C₆Nb₂Ta₃V (P3m1) was studied in PBEsol (remark: without LO-TO splitting), where its top optical phonon equals 691 cm-1.